Simulation summary

[GGA-PBEsol] YTaIr2Sb2 [Pmn21]: enthalpy of formation = -0.8 eV per atom